According to r²SCAN+rVV10 on r²SCAN geometries, cleavage through a sheet of Fe on Al sites in the (10-10) plane of AlN (P6_3mc) (wurtzite structure, 1.62 Fe per nm² or 1 per 4 primitive cells of the plane, neutral cell, cut between atomic planes 1.79 Å apart, with Al and N outermost on both sides) (remark: not checked against measurements) has a change in rigid work of separation per Fe atom relative to the pure crystal of -0.86 eV, a maximum traction under rigid separation (estimated at the r2SCAN peak-traction opening) of 44.0 GPa and a peak traction change Δσ_max/σ_max,0 relative to the pure crystal (estimated at the r²SCAN peak opening) of -3.1 %.